Simulation summary

amorphous In-Ga-Zn-O (In:Ga:Zn = 4:2:3), In atom (bonded to 6 O at 2.08 to 2.40 Å) (the higher in coupling of 2 such), quenched, defect-free, sample ID 2 | HSE06 on r2SCAN geometries (remark: such values missed their lab check, which had only other elements; a learned potential made the glass) | QCC C_Q for In-115 291 MHz
2H-molybdenum diselenide, Sb_Mo | r2SCAN+rVV10 | Bader charge of the Sb atom in charge state +1 1.17 e | Bader charge of the Sb atom in charge state 0 1.14 e | Bader charge of the Sb atom in charge state -1 1.11 e | Bader charge of the Sb atom in charge state -2 1.08 e
layered hexagonal (held flat) GaN with La on 16.7% of the cation sites, clamped to the wurtzite phase's (0001) plane at -2% biaxial strain, one quasi-random Ga40La8N48 cell | r2SCAN meta-GGA (remark: not checked against measurements) | a 3.255 Å | unit-cell edge c 6.183 Å
W(CH3)4(ads) → W(CH3)3(ads) + CH3(ads) on W(110) | RPBE//rev-vdW-DF2 (remark: this method puts whole depositions too far uphill) | reaction energy E_rxn, non-interacting separate adsorbates -0.88 eV
gas-phase dissociation SeMe(iPr) → SeMe + iPr | CCSD(T)//ωB97X-D3(BJ) (remark: not checked against measurements) | bond strength (BDE, 0 K) 2.56 eV
amorphous In-Zn-O with In:Zn = 5:1, O atom (bonded to 4 In; 2.59 Å from the defect) at interstitial H (charge -1; as H on metal; nearest metals In at 1.8 Å, In at 2.6 Å, In at 2.7 Å, In at 3.0 Å and In at 3.1 Å) | LAK on r2SCAN geometries (remark: such values missed their lab check; a learned potential made the glass; usually not the lowest form at this charge) | oxygen-17 quadrupolar coupling C_Q -2.34 MHz
a regular Al-O bond near the interface of amorphous Al2O3 on amorphous In3GaZn2O8, 2.8 Å into the amorphous Al2O3 from interface 2, total charge 0, reaction: among the atoms of Al-O + HF, a step that breaks O-Al, Al-O, Al-O and O-H and forms Al-O, Al-O and O-H | HISS (remark: one path at one site in one model; a more direct path may be much lower; more than one step, with one saddle converged; not checked against measurements) | apparent reaction barrier measured from the isolated neutral site and gaseous HF 0.57 eV
cubic silicon carbide (SiC) in F-43m, no. 216, coherent (111) twin boundary, rotation twin, stretched 3% perpendicular to the twin plane, work against the corresponding constant stress counted | HSE06 on r2SCAN geometries (remark: not checked against measurements) | fault energy per unit area -16.5 mJ/m²
a-InGaZnO4 cooled at a rate of 3 × 10¹² K/s, O atom (of a hydroxyl; neighbours In at 2.19 Å (which has 6 O), In at 2.21 Å (6 O), In at 2.26 Å (6 O); H at 1.021 Å; 1.02 Å from the defect) at interstitial H (charge +1; as a hydroxyl; nearest metals Ga at 2.5 Å, Ga at 2.6 Å, In at 2.6 Å, In at 2.7 Å and In at 2.7 Å) | LAK with a full core hole on r2SCAN geometries (remark: such values missed their lab check; a learned potential made the glass) | O K-edge onset energy relative to that of the same atom in the defect-free cell 1.63 eV | change in oxygen K-edge X-ray absorption centroid energy from that of the same atom without the defect 1.28 eV
gas-phase reaction Mo(NtBu)2(NMe2)2 + NH3 → Mo(NtBu)2(NH2)(NMe2) + HNMe2 | ωB97M-V//PBE0-D3(BJ) (remark: not checked against measurements) | reaction enthalpy at 298 K 12.2 kJ/mol | Gibbs free energy of reaction at 298 K and 1 bar 3 kJ/mol | Gibbs free energy of reaction at 500 K and 1 bar -5 kJ/mol | Gibbs free energy of reaction at 700 K and 1 bar -13 kJ/mol
3-layer stack of InSe in AbbA CaaC AccA stacking, sites labeled bottom to top, uppercase for anions and lowercase for cations | rev-vdW-DF2 with spin-orbit coupling (remark: not checked against measurements) | energy of the top of the valence band measured from the vacuum level on the upper side, at 0.15 of the distance from Γ to K -5.685 eV | layer-projected weight of the valence band maximum (VBM) on layer 1 from the bottom 29 % | layer-projected weight of the valence band maximum (VBM) on layer 2 from the bottom 47 % | layer-projected weight of the valence band maximum (VBM) on layer 3 from the bottom 24 % | E_C(Γ) − E_vac,top -4.967 eV | layer 1 character of the conduction-band minimum (bottom layer = 1) 34 %
reaction of surface-bound Si2H6 with one chlorine adatom to yield SiH3SiH2 and HCl, both adsorbed, on the Si-terminated (210) face of TiSi (b axis shortest, a axis longest) | harmonic transition-state theory on RPBE//rev-vdW-DF2 (remark: the barrier may be too low, as DFT didn't follow the whole path; the barrier may be far too high, as the path may not begin at the reactant's lowest pose) | log10 of the reverse reaction rate per site in s⁻¹ at unit coverages and 300 °C 3.9
w-ZnO:Cd with Cd at 25% of cation sites, (0001) thin film under -1% biaxial strain, one quasirandom Zn36Cd12O48 supercell | r2SCAN meta-GGA (remark: not checked against measurements) | kt² 7.7 %
tetragonal SnO2 (P42/mnm) with 4.17% of the Sn atoms replaced by Ge (1.1×10²¹ cm⁻³), neutral dopants in a periodic supercell, undoped r2SCAN lattice parameters, without SOC | TASK on r2SCAN geometries (remark: not checked against measurements) | computed band gap E_g of the undoped host 2.653 eV | computed E_g between filled and empty bands (doped supercell, sampled k-points) 2.509 eV
Al(CH3)Cl2* → AlCl2* + CH3* on Al-terminated Al3Ta(110) | RPBE//rev-vdW-DF2 (remark: the saddle has no imaginary mode on a rigid slab) | forward activation barrier from the adsorbed reactant 0.85 eV | energy of the activated complex relative to the reactant in the gas phase -0.30 eV
aqueous-phase reaction of two molecules of HF with the Si model cluster Si(SiH3)2(OH)-SiH3 that breaks the Si–Si bond, associative mechanism, 3 additional explicit waters, preformed etchant complex at 1 mol/L | LC-ωPBE-D3(BJ)/SMD//B3LYP-D4 (remark: this method missed its lab check) | overall free-energy barrier ΔG‡ (25 °C, largest climb from the reactants or any earlier minimum) 122.0 kJ/mol | lg(k/s⁻¹) per bond from Eyring theory at 25 °C and c(preassociated etchant) = 1 mol/L -8.6
β-Si3N4(0001) slab capped with 6.0 NH2/nm² and 6.0 NH/nm², etch step (*N)2(*NH)SiH + H2O(g) → (*N)2SiH(OH)···*NH2 (H2O adding across the Si-N back bond (to *NH)), in-plane cell area of 1.50 nm² | r2SCAN+rVV10 (remark: this method missed its lab check on barriers) | E_a (from the adsorbed state) 1.55 eV | E(TS) − E(separated reactants) 1.09 eV | back-reaction barrier 0.66 eV
otherwise H-covered Si(001) with a (2×1) reconstruction, reaction Si2H5* → SiH* + SiH4(g) (elimination from an adsorbed fragment; the group's SiH3 leaves with one of its own H atoms) at the two atoms of one dimer (Si-Si2H5 and Si-H), surface supercell of 2.36 nm² | r2SCAN+rVV10 | transition-state interatomic distance of the Si–H bond made in the reaction 1.51 Å | d(Si–Si) at the TS (bond cleaved) 3.18 Å | R(Si-H) in the transition-state geometry, bond broken 2.19 Å | lower bound on the imaginary mode frequency at the first-order saddle point 66 cm-1
Ni/Si-terminated NiSi(111) with one Ni atom 0.3 Å below the surface replaced by Nb, b < a < c setting, Nb relaxes off-site | r2SCAN+rVV10 on rescaled rev-vdW-DF2 geometries (remark: the same calculation in rev-vdW-DF2 missed its lab check on pure metals) | substitution energy of Nb for Ni relative to solid Nb and ferromagnetic bulk Ni 0.81 eV | segregation energy relative to the equivalent site 4.0 Å below the surface (negative if this site is favored) -0.98 eV
two-atom system of uncharged O and Co in free space, most stable electronic state found within the spin-unrestricted approach | scalar-relativistic r2SCAN | N↑ − N↓ at 0.125 Å separation 1 | N↑ − N↓ at 0.15 Å separation 1 | N↑ − N↓ at 0.2 Å separation 1 | N↑ − N↓ at 0.25 Å separation 1 | N↑ − N↓ at 0.3 Å separation 1 | N↑ − N↓ at 0.35 Å separation 1
bulk crystalline ScF3 in Pm-3m, etch reaction ScF3(s) + 3 H(Me2amd)(g) → Sc(Me2amd)3(g) + 3 HF(g) (Me2amd = N,N'-dimethylacetamidinate) | RPBE//r2SCAN+rVV10 (remark: only r2SCAN+rVV10 has a lab check's verdict) | overall reaction energy, normalized per atom removed 4.31 eV
gaseous EtPO3H2, name: ethylphosphonic acid | r2SCAN-D4//ωB97X-D3(BJ) (remark: not checked against measurements) | adiabatic IE 9.84 eV
fragmentation of an isolated SnCl2(NH2)2 molecule into SnCl2(NH2)⁻ and NH2 upon electron attachment | PBE0-D3(BJ)//ωB97X-D3(BJ) (remark: not checked against measurements) | thermochemical threshold at 0 K -0.39 eV
methylated amorphous SiO2 (a model of SiOCH), with 2.8 Si-CH3 and 1.4 OH per nm², carrying the product of O-H* + Ru(tmm)(CO)3 → O-Ru(CO)3(tmm·H)*, reaction Ru(CO)3(tmm·H)* + H2 → Ru(CO)2(tmm·H)(H2)* + CO, supercell area of 1.45 nm² | HSE06-D3(BJ)//r2SCAN+rVV10 (remark: not checked against measurements; one patch of a glass that a learned potential made; the precursor's own reaction is doubtful; the slab may have a lower form) | ΔE_r for forming the adsorbed products from the non-interacting reactants 0.85 eV | reaction energy between isolated reactants and isolated products 1.04 eV | product desorption energy 0.20 eV